Simulation summary

Compound & Symmetry & Theory & Wavenumber of the lowest-lying optical phonon at the Brillouin zone centre (negative if imaginary) [cm^-1] & Average lattice thermal conductivity at 300 K [W/(m·K)] & Directionally averaged lattice thermal conductivity at 300 K without isotope scattering [W/(m·K)] \\
\hline
In2Al2P3As & Pmm2 & r2SCAN meta-GGA & 59.05 & 24.05 & 24.11 \\